Computed values

Crystal; Symmetry; Method; Result
Ca5AsN5; Pbcm, #57; DFT-r2SCAN; ΔE_f -0.95 eV atom⁻¹
La3Ir2Si4; C2/m, #12; DFT-r2SCAN; "ε_2 at 3 eV excluding the intraband (Drude) term 13; ε_2 at 5 eV excluding the intraband (Drude) term 9.8"